First-principles data

crystal; case; functional; remark; highest harmonic wavenumber of the defect's atoms, with the host held [cm-1]; Bader charge of that N [e]
single N-for-O substitution in an amorphous InGaZnO4 model obtained by cooling at 270 K ps⁻¹; charge -1, as a nitride ion, with N bonded to Zn at 1.95 Å, Zn at 1.98 Å, Ga at 1.98 Å, In at 2.10 Å; r²SCAN; a learned potential made the glass; 681; -1.54